amorphous SiO2 film surface with an areal OH density of 4.1/nm², reaction O-H* + Hf(NO3)4 → O-Hf(NO3)3* + HNO3 at a full inhibitor layer of (dimethylamino)trimethylsilane (bound by SiMe3(NMe2) + H* → SiC3H9* + C2H7N; 2.8 per nm²), 1.45 nm² cell; HSE06-D3(BJ)//r²SCAN+rVV10 (remark: not checked against measurements; one patch of a glass that a learned potential made; the slab has a lower form); transition-state energy referenced to the reactants at infinite separation: 1.77 eV; ΔE‡ (from the adsorbed state): 2.42 eV; transition-state energy difference between the inhibited and uninhibited surfaces (inhibited − uninhibited, each at its best site): 2.12 eV; ΔE_rxn (separated reactants → adsorbed products): 1.54 eV; overall reaction energy, separated reactants to separated products: 1.49 eV
vapor-phase H2O addition to VOCl3 producing V(OH)2Cl3; PW6B95-D3(BJ)//ωB97X-D3(BJ) (remark: not checked against measurements); enthalpy change of the reaction at 298 K: 70.6 kJ mol⁻¹
the reaction SiH2SiH2* → 2 SiH2* on Si-terminated CoSi2(111); RPBE//rev-vdW-DF2 (remark: a bond is so stretched that an adsorbate may be little more than its pieces; no saddle was found on the path); maximum energy along the proposed reaction path, relative to the adsorbed reactant: 0.03 eV
Si (silicon), Bi on a lattice site, net spin 0 μB at charge +1 and 1 μB at charge 0; DD-r²SCAN (remark: depends on the cell's size; such values missed their lab check); photon energy of vertical emission on electron capture at charge +1, if radiative: 0.07 eV; vertical photoionization energy for electron emission from charge state 0: 0.10 eV; vertical emission energy for radiative capture of a hole by the defect in charge state 0: 1.05 eV; Franck-Condon photoionization energy for hole release from charge +1: 1.08 eV